Q: What does DFT-r2SCAN give for the (11-21) surface of SmZnTl (P63/mmc) (ending in Sm over ZnTl and, on the other side, ending in ZnTl over Sm)?
A: The average surface energy of the two slab faces is 1.17 J/m2 and the tensile surface stress averaged over both faces and all in-plane directions is 1.2 N/m.

Task: estimate the r²SCAN with HSE06 band edges result for a vacancy on the oxygen sublattice in orthorhombic CaTiO3 (4c position, (x, y, z) = (0.48, 0.25, 0.58), growth chemical potentials minimizing the defect's E_form) (remark: further charges may be stable; By its imaginary polar vibration the perfect crystal would distort at 0 K, and these numbers are for the undistorted form).
Answer: midgap formation energy -2.69 eV

Task: estimate the DFT-r2SCAN result for the Ti5NbC5(001) surface (C2/m, #12) (TiC-terminated, with C beneath).
Answer: E_vac − E_F 3.81 eV

Q: What does DFT-r2SCAN give for Y2Hf2N3 (C2/m, #12)?
A: The d_NN(Hf–N) is 2.18 Å and the d_NN(Y–N) is 2.42 Å.